First-principles data

CrB-type yttrium monosilicide (#63), -4.5% [010] uniaxial strain
functional: HSE06 hybrid DFT
volume: 21 Å³ per atom

Ti<sub>3</sub>S<sub>2</sub>Se<sub>4</sub> (#156)
functional: HSE06+D3(BJ)
density of states within about 0.2 eV of the Fermi level: 0.118 states/eV per atom